Simulation summary

Task: estimate the PBEsol + dilute-defect thermodynamics result for Al3Li (Pm-3m) (0.2 at.% excess Li) (remark: the same calculation in r2SCAN missed its lab check on diffusion in compounds; a lower path may exist).
Answer: effective diffusion activation energy at 300 °C, Li-site vacancy mechanism, E_f + E_m 1.89 eV